With PET-OMat-S (machine-learned potential), we obtain for ordered AlSb0.5As0.5 [Pca21] (SL with (m, n) = (2, 2)) a GH of 32.42 GPa, a VRH Young's modulus of 81.82 GPa, a νH of 0.262, an empirical Vickers hardness estimate of 4.896 GPa, an aggregate compressional wave velocity VP of 5.072 km/s and an isotropic aggregate VS of 2.881 km/s.
Calculations on L10 NiPd (SL with (m, n) = (1, 1)) with PET-OMat-S (machine-learned potential) yield a GH of 65.74 GPa, a VRH Young's modulus of 175.3 GPa, a νH of 0.333, an aggregate compressional wave velocity VP of 5.025 km/s, an isotropic aggregate VS of 2.513 km/s and a Debye temperature (elastic) of 355.4 K.
With PET-OMAD-S (machine-learned potential), we obtain for LiLaCdSbAs [Pmmm] (SL with (m, n) = (1, 1)) a GH of 22.23 GPa, a VRH Young's modulus of 58.35 GPa, a νH of 0.312, an aggregate compressional wave velocity VP of 3.547 km/s, an isotropic aggregate VS of 1.853 km/s and a Debye temperature (elastic) of 216.0 K.
With PBE+D3(BJ), we obtain for HfSeS [P-3m1] (SL with (m, n) = (2, 2)) a GH of 27.97 GPa, a VRH Young's modulus of 67.83 GPa, an elastic modulus C11 of 133.5 GPa, an elastic modulus C12 of 25.49 GPa, an elastic modulus C13 of 9.32 GPa and an elastic modulus C33 of 47.22 GPa.
With MACE-MPA-0 (machine-learned potential), we obtain for NiPtPd2Si4 [Pm] (SL with (m, n) = (1, 1)) a GH of 65.42 GPa, a VRH Young's modulus of 172.1 GPa and an ω_max(Γ) of the simulation cell of 373.6 cm-1.
Calculations on Zn2C2Co3Ni3 [R-3m] (SL with (m, n) = (1, 1)) with SevenNet-0 (machine-learned potential) yield a GH of 57.93 GPa, a VRH Young's modulus of 158.5 GPa, a νH of 0.368, an aggregate compressional wave velocity VP of 5.912 km/s, an isotropic aggregate VS of 2.703 km/s and a Debye temperature (elastic) of 412.4 K.
Calculations on Zr6AlSn [Pm-3] with PET-OMat-S (machine-learned potential) yield a GH of 40.27 GPa, a VRH Young's modulus of 105.6 GPa, an elastic modulus C11 of 165.2 GPa, an elastic modulus C12 of 57.29 GPa, an elastic modulus C44 of 33.06 GPa and a νH of 0.311.
Calculations on Cu4O2SeS [P21] (SL with (m, n) = (2, 2)) with MACE-MPA-0 (machine-learned potential) (remark: doubtful) yield a GH of 10.33 GPa, a VRH Young's modulus of 29.78 GPa, a νH of 0.441, an aggregate compressional wave velocity VP of 4.182 km/s, an isotropic aggregate VS of 1.354 km/s and a Debye temperature (elastic) of 187.6 K.
Calculations on AlPS2Se2 [P-4] with PET-MAD-S 1.6+D3(BJ) (machine-learned potential) yield a GH of 10.05 GPa, a VRH Young's modulus of 25.51 GPa, an elastic modulus C11 of 64.32 GPa, an elastic modulus C12 of 1.84 GPa, an elastic modulus C13 of 11.02 GPa and an elastic modulus C33 of 16.41 GPa.
Calculations on ordered Mg0.25Cd0.25Hg0.5Te [Pm] (SL with (m, n) = (1, 1)) with SevenNet-0+D3(BJ) (machine-learned potential) yield a GH of 7.63 GPa, a VRH Young's modulus of 21.48 GPa, a νH of 0.408, an aggregate compressional wave velocity VP of 2.787 km/s, an isotropic aggregate VS of 1.101 km/s and a Debye temperature (elastic) of 114.0 K.
Calculations on LaLu2AlO6 [R3] with SevenNet-0 (machine-learned potential) yield a GH of 60.32 GPa, a VRH Young's modulus of 159.8 GPa, an elastic modulus C11 of 256.4 GPa, an elastic modulus C12 of 130.8 GPa, an elastic modulus C13 of 98.98 GPa and an elastic modulus C33 of 210.3 GPa.
With PET-OMat-S (machine-learned potential), we obtain for CoNiCu2Al4 [P4/mmm] (SL with (m, n) = (1, 1)) a GH of 59.44 GPa, a VRH Young's modulus of 155.9 GPa, an elastic modulus C11 of 175.7 GPa, an elastic modulus C12 of 121.5 GPa, an elastic modulus C13 of 121.0 GPa and an elastic modulus C33 of 161.6 GPa.
With MACE-MPA-0 (machine-learned potential), we obtain for HfTiMo2CN3 [P3m1] (SL with (m, n) = (1, 1)) a GH of 107.2 GPa, a VRH Young's modulus of 287.6 GPa, an elastic modulus C11 of 460.4 GPa, an elastic modulus C12 of 192.0 GPa, an elastic modulus C13 of 201.7 GPa and an elastic modulus C33 of 645.0 GPa.
Calculations on LaLuTa2O8 [P-1] (2 + 2 superlattice) with SevenNet-0 (machine-learned potential) yield a GH of 55.07 GPa, a VRH Young's modulus of 145.6 GPa, a νH of 0.322, an aggregate compressional wave velocity VP of 4.959 km/s, an isotropic aggregate VS of 2.539 km/s and a Debye temperature (elastic) of 359.9 K.
Calculations on ordered Hf1.5Zr1.5CN [R-3] (SL with (m, n) = (2, 2)) with PET-OMat-S (machine-learned potential) yield a GH of 102.9 GPa, a VRH Young's modulus of 260.6 GPa, an elastic modulus C11 of 322.5 GPa, an elastic modulus C12 of 121.0 GPa, an elastic modulus C13 of 111.2 GPa and an elastic modulus C33 of 338.4 GPa.
Calculations on ZrNbCN [Pmmm] (SL with (m, n) = (3, 3)) with PET-OMat-S (machine-learned potential) yield a GH of 145.3 GPa and a VRH Young's modulus of 365.9 GPa.
With PET-OMat-S+D3(BJ) (machine-learned potential), we obtain for ordered BeI0.5Br1.5 [Cm] a GH of 5.80 GPa, a VRH Young's modulus of 14.57 GPa, an ω_max(Γ) of the simulation cell of 571.1 cm-1 and a νH of 0.257.
With SevenNet-l3i5 (machine-learned potential), we obtain for Y4AlInN6 [Pmmm] (1 + 1 superlattice) a GH of 79.91 GPa and a VRH Young's modulus of 205.3 GPa.
With PET-OMat-S (machine-learned potential), we obtain for ordered Ta1.5Nb1.5Sb [R32] (SL with (m, n) = (1, 1)) a GH of 66.78 GPa, a VRH Young's modulus of 176.6 GPa and an ω_max(Γ) of the simulation cell of 225.2 cm-1.
Calculations on ScGaInN3 [Pm] (1 + 1 superlattice) with SevenNet-l3i5+D3(BJ) (machine-learned potential) yield a GH of 51.32 GPa and a VRH Young's modulus of 138.0 GPa.
With DFT-PBEsol, we obtain for PtAs2 [C2/c] a GH of 52.75 GPa, a VRH Young's modulus of 135.3 GPa, an ω_max(Γ) of the simulation cell of 290.3 cm-1, a νH of 0.282, an aggregate compressional wave velocity VP of 4.223 km/s and an isotropic aggregate VS of 2.326 km/s.
Calculations on AlInGaSb3 [P-4m2] (1 + 1 superlattice) with MACE-MPA-0 (machine-learned potential) yield a GH of 22.30 GPa, a VRH Young's modulus of 57.79 GPa, a νH of 0.296, an empirical Vickers hardness estimate of 3.368 GPa, an aggregate compressional wave velocity VP of 3.914 km/s and an isotropic aggregate VS of 2.108 km/s.
Calculations on Fe2CoNiB4 [Pmm2] (SL with (m, n) = (1, 1)) with PET-OMat-S (machine-learned potential) yield a GH of 141.6 GPa and a VRH Young's modulus of 361.5 GPa.
Calculations on CuAu-ordered Ga2PAs [P-4m2] with GFN1-xTB (tight binding) yield a GH of 32.64 GPa, a VRH Young's modulus of 83.49 GPa, an elastic modulus C11 of 112.3 GPa, an elastic modulus C12 of 29.84 GPa, an elastic modulus C13 of 46.94 GPa and an elastic modulus C33 of 94.21 GPa.